Calculated properties

crystal & space group & case & method & remark & result \\
\hline
vacant In site near the interface of Al₂O₃ with In-terminated InP(001) & - & site 6.5 Å inside InP from interface 1, where the upper (001) face of InP, terminated by cations, meets Al₂O₃, with 4 P nearest neighbours & HSE06 hybrid DFT & one site in one model & total spin magnetic moment (q = -3) 0.00 Bohr magnetons; shortest distance between P atoms on opposite sides of the vacancy, charge state -3 3.59 Å \\
rhombohedral Bi₂Se₃ & - & substitutional antimony on the selenium site (Sb_{Se}), 6c Wyckoff site, 3 Bi neighbors, mean distance 2.85 Å & HSE06 hybrid DFT & a further charge may be stable; this method missed its lab check & most positive stable charge 5 e; q_min (lowest stable charge state) -1 e \\
alpha-cristobalite SiO₂ (101) surface carrying 4.9 × 10¹⁴ single silanols/cm² & - & band of the O-H stretch of OH bonded to Hf (the 3rd highest in wavenumber of 3 such; one mode per cell) at the reacting site before the step Hf-O-H* + AlMe3 → Hf-O-AlMe2* + CH4 (earlier: HfCl4 binds at O-H and loses Cl as HCl, then H2O replaces the grafted group's Cl with OH, releasing HCl (three times)), 1.6 nm² per periodic cell & DFT (PBEsol) & - & mean length of the bonds involved in the stretch 0.973 Å \\
monoclinic HfO₂ & - & substitutional indium on the hafnium site paired with substitutional niobium on the hafnium site (In_{Hf}–Nb_{Hf}), overall spin moment 0 μB when the defect charge is 0, 1 μB when it is -1 & HISS & this method missed its lab check & charge-state transition level (0/−) referenced to the VBM 4.39 eV; charge-state transition level (0/−) under the CBM 2.19 eV \\
monoclinic O₂Zr & - & substitutional sulfur on the oxygen site (S_{O}), +1 charge state, spin-1/2, at the O site with 3 Zr neighbors at an average distance of 2.09 Å, near-C1 symmetry & DD-PBE0 on HSE06 geometries & this charge is never the stable one & total spin-up minus spin-down population of the O atoms 0.43 electrons; total spin-up minus spin-down population of the S atoms 0.54 electrons; total spin-up minus spin-down population of the Zr atoms 0.03 electrons \\
single Cr adatom on clean NiAl(110) & - & - & rev-vdW-DF2 & the same calculation in r2SCAN+rVV10 missed its lab check on metal adatoms & energy change on adsorbing an isolated atom on the surface (negative if bound) -2.536 eV \\
V_O–F complex near the a-Al₂O₃/1L-MoS₂ interface & - & at a depth of 1.5 Å in amorphous Al₂O₃ from interface 1 & HSE06+D3(BJ) & one site in one model; includes a wider rearrangement of the stack; a lower structure may be missing; not checked against measurements & passivation energy with atoms taken from or released to F₂ molecules, EF at mid-gap of 1L MoS₂ (negative exothermic) -4.31 eV; passivation reaction energy (negative if exothermic) from HF, releasing 1/2 H2 (Fermi level at mid-gap of monolayer MoS2) -1.40 eV \\
cristobalite-like GeSe₂ & I4̄2d & substitutional ruthenium on the germanium site (Ru_{Ge}) & HSE06 hybrid DFT & - & nearest-neighbour distance dNN of Ru (neighbour: Se), charge -3 2.33 Å; Ru off-site displacement, q = -3 0.58 Å \\
ferroelectric LiO₃Ta & - & substitutional niobium on the tantalum site (Nb_{Ta}), growth conditions chosen to minimise the dopant's formation energy, chemical potentials of -7.72 eV (Nb) and -8.46 eV (Ta) referenced to the elements & r2SCAN with HSE06 band edges & the defect may not keep this charge in a larger cell; not checked against measurements & formation energy E_f of the defect with charge -2 for a Fermi level at the top of the valence band 10.91 eV \\
Mo & Im3̄m & O_i–S_Mo defect pair, periodic simulation cell of 108 sites & r2SCAN meta-GGA & not checked against measurements; the interaction reaches far, so further shells and periodic images may matter & binding energy Eb in the most energetically favorable arrangement identified (positive values indicate attraction) 1.810 eV \\
GaN(0001) with 3 F per 4 outermost Ga atoms & - & ligand transfer F* + TiCl4 → Cl* + TiFCl3, which hands Cl to a top Ga atom (originally bonded to 3 N and 3 F), 1.40 nm² slab cell & HSE06-D3(BJ)//r2SCAN+rVV10 & not checked against measurements; the polar slab has an unscreened field & E_rxn for the most stable form of the surface found, isolated reactants to isolated products -0.79 eV \\
C & Fd-3m & B on C's site next to Sn on C's site, in its lowest form at each charge & DD-r2SCAN & - & V_rel (q = 0) 17.5 Å3; slope of the defect formation energy versus biaxial strain in the (001) plane (tensile positive) for charge state 0 -914 meV/%; rate of change of the formation energy with uniaxial-stress tensile strain along [110], q = 0, lowest value over orientations -498 meV/%; maximum ∂E_form/∂ε over orientations, uniaxial tension along [110] with lateral relaxation, charge state 0 -407 meV/% \\
hydroxylated α-Al2O3(1-102), with 4.1 terminal OH and 4.1 bridging OH per nm² & - & recoil ejection of Al(OH) from the surface, surface-normal impulse toward the vacuum on all of Al(OH), linked to the slab by 5 Al–O bonds, its Al located 2.26 Å below the uppermost atom, 1.22 nm² cell at 0 K & HSE06 on r2SCAN geometries & not checked against measurements & unrelaxed binding energy of Al(OH) (cost of removal as a neutral unit, all atoms fixed) 12.54 eV \\
a-InGaZnO (In:Ga:Zn = 4:1:1) & - & Zn atom (bonded to 4 O; 3.96 Å from the defect) at an O vacancy holding one H (charge +1; as H on metal; the missing O was bonded to 2 In and 1 Ga; nearest metals Ga at 1.7 Å, In at 2.4 Å, In at 2.6 Å, In at 3.3 Å and In at 3.6 Å) & r2SCAN meta-GGA & such values missed their lab check; a learned potential made the glass & C_Q (e²qQ/h) of ⁶⁷Zn 9.0 MHz; EFG tensor asymmetry 0.59 \\
thermal ALD of Cu on Cu(111) using Cu(acac)2 and N₂H₄ & - & doses: 10 Pa for 2 s then 100 Pa for 10 s, with 5 s purges, acac: acetylacetonate & a mean-field microkinetic model on r2SCAN+rVV10//rev-vdW-DF2 (worse than guessing on published processes) & this model missed its lab check; the precursor already loosens a ligand as it lands; the model has no sink for the precursor's carbon, so any that stays limits growth; no sign that the precursor is stable & ALD window upper limit (scan range 50–400 °C) 400 °C \\
SiHCl₂ adsorbed on the Co/Si-terminated (100) surface of CoSi precovered with 3.2 Me-amd per nm² & - & 1.56 nm² cell, Me-amd: N,N'-dimethylacetamidinate & rev-vdW-DF2 & this method missed its lab check on clean surfaces; the layer has a lower arrangement that the search missed & formation energy w.r.t. HCl(g) + SiH₄(g) + H₂(g) -2.15 eV \\
cleavage of the Si–Si bond in the Si cluster model Si(OH)₃-SiH₂SiH₃ by aqueous OH⁻ & - & associative attack at 1 molar etchant, with 3 more water molecules included explicitly & ωB97M-V/SMD//B3LYP-D4 & this method missed its lab check; the change with temperature is unreliable & Gibbs energy of activation at 80 °C taken as the largest increase from the reactants or any preceding minimum 47.6 kJ mol⁻¹; log10 of the reaction rate per bond in 1/s from the Eyring equation at 80 °C with 1 M etchant 5.8 \\
gaseous Co(C2Me2)(CO)2(NO) & - & name: (2-butyne)dicarbonyl(nitrosyl)cobalt & ωB97M-V//ωB97X-D3(BJ) & spin-contaminated & N 2p character of the added electron's orbital in the geometry-optimised anion 55 %; O 2p character of the added electron's orbital in the geometry-optimised anion 30 %; Co 3d character of the added electron's orbital in the geometry-optimised anion 10 %; excess-electron orbital RMS radius (optimised anion) 1.4 Å \\
bare Ir(111) surface & - & C atom (in C2CoNO3; bonded to O and Co, and to Ir of the surface) of reacted Co(CO)3(NO) (split into C2CoNO3 (on Ir) and CO (on Ir)), surface coverage 0.98 nm⁻² & r2SCAN ΔSCF on r2SCAN+rVV10 geometries & not checked against measurements; other products may be lower & C 1s BE shift (adsorbate-free surface WF added, ref. C bound to O and Co in Co(CO)₃(NO) gas) -2.76 eV; initial-state part of the C 1s shift (relative to C bonded to O and Co in gaseous Co(CO)3(NO), after adding the adsorbate-free surface's work function) 0.30 eV; final-state (screening) part of the C 1s shift (relative to C bonded to O and Co in gaseous Co(CO)3(NO), after adding the adsorbate-free surface's work function) -3.06 eV \\
Pd atom occupying an Cu site in amorphous Cu₅₀Zr₅₀ & - & arithmetic mean over sites & PBEsol on r2SCAN geometries & not checked against measurements; a learned potential made the glass & substitution energy relative to bulk Pd and bulk Cu -0.91 eV \\
bixbyite In₂O₃ & Ia3̄ & substitutional tin on the indium site paired with interstitial oxygen (Sn_{In}–Oᵢ), most stable geometry for each charge state & HSE06 hybrid DFT & not checked against measurements & lowest principal elastic dipole moment at charge -1 and EF = Ev (positive sign: defect expands the lattice) 1.5 eV; intermediate principal value of the elastic dipole tensor (positive = expansive) for charge state -1, Fermi level at the VBM 7.8 eV; largest principal value of the elastic dipole tensor in charge state -1 with the Fermi level at the VBM (positive for lattice expansion) 9.2 eV \\
amorphous In-Ga-Zn oxide (In:Ga:Zn = 2:1:2) & - & In atom (bonded to 5 O; 3.87 Å from the defect) at an O vacancy holding one H (charge -1; as H on metal; the missing O was bonded to 1 Ga and 3 Zn; nearest metals Zn at 1.7 Å, Ga at 2.1 Å, Zn at 2.5 Å, Zn at 2.8 Å and In at 2.8 Å) & r2SCAN meta-GGA & such values missed their lab check, which had only other elements; a learned potential made the glass; it may ionize in a larger cell; metals trap two of the electrons, and in HSE06 such forms are almost never as stable as charge +1 & quadrupole coupling constant C_Q of ¹¹⁵In -129 MHz; EFG tensor asymmetry 0.70 \\
bulk AlSb (F-43m) in which 1.56% of the aluminum sites are occupied by cadmium (impurity density 2.7×10²⁰ cm⁻³) & - & periodically repeated neutral impurity, at the pure host's r2SCAN+rVV10 lattice constants, SOC not included & r2SCAN meta-GGA & not checked against measurements & undoped-host L-valley offset EL − Ec 0.229 eV; conduction valley shift (EL − Ec)_doped − (EL − Ec)_undoped -0.004 eV; Γ-valley offset from the conduction band edge in the undoped material 0.626 eV; Γ-valley energy relative to the conduction band edge (doped minus undoped) 0.002 eV \\
amorphous Ga-Zn oxide (Ga:Zn = 2:1) & - & O atom (bonded to 2 Ga and 2 Zn; 2.94 Å from the defect) at interstitial H (charge -1; as H on metal; nearest metals Zn at 1.7 Å, Ga at 1.7 Å, Ga at 2.8 Å, Ga at 3.0 Å and Ga at 3.4 Å) & r2SCAN meta-GGA & not checked against measurements; a learned potential made the glass; usually not the lowest form at this charge; without the cell's charged background, about 0.2 eV higher per unit of positive charge; with the core hole its sign may differ & O 1s binding energy shift without final-state effects, relative to the O average in the defect-free film 0.65 eV; initial-state O 1s core-level shift (CLS) from the same atom's binding energy in the pristine structure 0.00 eV \\
free-standing (1̄11) slab of monoclinic (P21/c) ZrO₂ with 6 cation layers & - & with 2 H2O taken up on each face, doped with 1 Si for Zr per 44 Å² cell, dopants in the second cation layer & r2SCAN on r2SCAN+rVV10 geometries & not checked against measurements; sensitive to the arrangement of H & Δ(E_vac,near − E_vac,far) on doping (faces near to and far from the dopants) -0.58 eV \\
gallium zinc oxide (amorphous, 5 Ga per 1 Zn) & - & Ga atom (bonded to 4 O at 1.81 to 1.86 Å) (the 3rd highest in coupling of 3 such), non-defective cell, melt-quench realization 8 & r2SCAN with semicore states & such values missed their lab check; a learned potential made the glass & quadrupole interaction constant C_Q of the ⁷¹Ga nucleus -10.5 MHz \\
Pd₂Si & P6̄2m & added Mo atom, kick-out configuration on an Pd site & r2SCAN meta-GGA & - & q_Bader(Mo) 0.61 e; atomic magnetic moment of molybdenum 0 Bohr magnetons; defect relaxation volume 20.1 Å3; shortest Mo-Si interatomic distance 2.43 Å; shortest Mo-Pd interatomic distance 2.47 Å \\
CdMg₃Te₄ & P4̄3m & substitutional antimony on the tellurium site (Sb_{Te}), ordered alloy & DD-RSH-CAM & - & nearest-neighbour distance dNN of Sb (neighbour: Te), charge +3 2.83 Å; Sb off-site displacement, q = +3 1.58 Å; nearest-neighbour distance dNN of Sb (neighbour: Te), charge +2 2.83 Å; Sb off-site displacement, q = +2 1.10 Å; nearest-neighbour distance dNN of Sb (neighbour: Mg), charge +1 2.76 Å; Sb off-site displacement, q = +1 0.73 Å \\
rearranged amorphous Si₃N₄ with F and NH & - & one impact of a neutral 25 eV Ne atom, impinging along the normal, aimed 0.1 Å from the highest Si, with the line 0.69 Å from an F atom 0.6 Å over the top and 0.10 Å from an Si atom 0.8 Å under the top, surface at 0 K & r2SCAN molecular dynamics & not checked against measurements; one trajectory, not a mean; a learned potential made the glass & count of broken slab bonds among the remaining atoms after relaxation 2; post-relaxation number of new bonds between the remaining slab atoms 1 \\
Si_3≡Si• with added OH near the interface of Si₂N₂O on Si(001) & - & 1.0 Å on the silicon side of interface no. 2 & HSE06 hybrid DFT & one site in one model; its depth differs with its charge & total spin magnetic moment (q = 0) 0.00 Bohr magnetons \\
fluorine-terminated m-HfO₂(1̄11) with a F surface density of 18.3 nm⁻² & - & reaction Hf* + F* + CH3COOH(g) → Hf(CH3COO)* + HF(g) at a top Hf atom (originally bonded to 6 F; already out on the surface, 6.3 Å from its lattice site), reconstructed surface, 1.31 nm² cell & r2SCAN+rVV10 & not checked against measurements; the surface has many rebuilt forms, and lower ones may exist; the surface is metastable, as it has a lower form & reaction energy of ligand uptake -0.62 eV \\
1.5% biaxially compressed SiO₂/Si(001) & - & O atom (bonded to 2 Si at 1.63 to 1.72 Å with an angle of 135°; 2.9 Å from the defect's centre; 0.5 Å into the Si from the interface) at a Si vacancy (charge -2; 2.1 Å into the Si from the interface) in a stack & r2SCAN ΔSCF on HSE06 geometries & atoms' shifts narrowly missed their lab check; one small model of the interface & O 1s core-level shift relative to the same atom in the defect-free structure -1.44 eV \\